compound	symmetry	system	theory	remark	result
wurtzite SiC	-	neutral C self-interstitial (C_i), 36-atom cell, C-rich	rSCAN	doubtful: it includes the strain energy of another functional's geometry	defect formation energy 6.52 eV
orthorhombic ordered Mg0.25Cd0.25Zn0.5O	Amm2, orthorhombic	-	SevenNet-l3i5 (machine-learned potential)	-	B0 103 GPa
orthorhombic Y3InAs2Br6	Fmmm, orthorhombic	-	MACE-MPA-0 (machine-learned potential)	doubtful: the cell and its end members may not have kept one structure	excess enthalpy over a mechanical mixture of P4/mmm Y2AsBr3 and P4/mmm In2AsBr3 -13.72 meV atom⁻¹
TaSi2	-	(0001) thin film, about 9 Å thick	revPBE	-	E_vac − EF 4.07 eV
rhombohedral ordered KO3Br0.5Cl0.5	R3m, rhombohedral	-	GGA-PBEsol	-	θD from elastic constants 252.3 K
monoclinic ordered PbS0.8Se0.2	C2/m, monoclinic	neutral S-on-Pb antisite (SPb) (next to 4 S and 2 Se), 30-atom cell	HSE	-	calculated maximum gap around the Fermi energy 1.059 eV; calculated HOMO-LUMO gap 1.059 eV
YOI	P4/nmm	-	HSE06@PBE	-	calculated electronic band gap 4.55 eV
trigonal PtSTe	P3m1, trigonal	free-standing 2D crystal, 1 layer	PBE+D3(BJ)	-	formation energy -0.16 eV atom⁻¹